Computed values

GGA-PBEsol run on AlGdPd, (101̄0)-oriented slab, ca. 12 Å thick, outermost gadolinium exchanged for lutetium finished: calculated energy band gap = 0.0 eV
r2SCAN meta-GGA run on Mg₂Sn₅ [P4/mbm, No. 127] finished: average volume per atom = 25 Å³ per atom
r2SCAN+rVV10 run on VWGeSi3 [P4mm], As substituting for Ge, 1 in 4 finished: density of states within about 0.4 eV of the Fermi energy = 0.283 states/eV per atom
r2SCAN meta-GGA run on Bi₂O₆Pb [P3̄1m, No. 162] finished: heat of formation = -1.0 eV atom⁻¹
MACE-MPA-0 (machine-learned potential) run on B₄TaW₃ [Cm, No. 8] finished: heat of formation = -0.5 eV atom⁻¹
HISS run on AsB₅P₂Sb₂ [C2, No. 5], (100)-oriented surface, 7.7 Å slab finished: calculated Eg (direct) = 0.971 eV
HSE06 hybrid DFT run on FeGaV₂ [Ama2, No. 40], neutral antisite iron on the vanadium sublattice (Fe_V) (site 1 of 2), 32-atom cell, μi = μi(pure element) (remark: doubtful: it includes the strain energy of another functional's geometry) finished: formation enthalpy = 2.0 eV
HSE06 hybrid DFT run on BCo₆Si₂ [P6̄2m, No. 189], neutral antisite cobalt on the silicon sublattice (Co_Si), 27-atom cell, μi = μi(pure element) (remark: doubtful: it includes the strain energy of another functional's geometry) finished: formation enthalpy = -0.5 eV
GGA-PBEsol run on Ag₄BiLi₂Rb₆Sb₃ [Cm, No. 8] (remark: doubtful: the cell and its end members may not have kept one structure) finished: enthalpy of mixing ΔH_mix from the Pm end members Rb₃LiAg₂Bi₂ and Rb₃LiAg₂Sb₂ = -0.381 meV per atom
HSE06 hybrid DFT run on ScOBr, neutral Br vacancy in a sheet, 24-atom cell, from the pure elements (remark: doubtful: it includes the strain energy of another functional's geometry) finished: formation enthalpy = 3.8 eV
WC run on NiPdSnTi [F4̄3m, No. 216], (110)-oriented surface, 4.4 Å slab (remark: doubtful: it includes the strain energy of another functional's geometry) finished: E_surf = 1.5 J/m^2
GGA-PBEsol run on Hf₂MnO₃ [P6̄2c, No. 190] finished: heat of formation = -2.2 eV atom⁻¹
r2SCAN meta-GGA run on HfPdZn₂ [F4̄3m, No. 216], neutral zinc vacancy defect (v_Zn) (next to 4 Hf and 4 Zn), 32-atom cell, μi = μi(pure element) finished: formation enthalpy = 0.6 eV
r2SCAN meta-GGA run on Al₅In [P4/mmm, No. 123], (110)-oriented surface, 10.4 Å slab finished: E_surf = 0.8 J/m^2
GGA-PBEsol run on CN₂Na₂ [C2/m, No. 12], (010)-oriented surface, 9.9 Å slab finished: E_surf = 0.3 J/m^2
r2SCAN meta-GGA run on AlS₂Sn [R3̄m, No. 166], (112̄0)-oriented surface, 8.6 Å slab finished: calculated energy band gap = 0.0 eV